First-principles data

At the MACE-MPA-0 (machine-learned potential) level, orthorhombic Nb₂BC (Amm2, No. 38) shows a lowest optical phonon at the zone centre (negative if imaginary) of 154.6 cm⁻¹.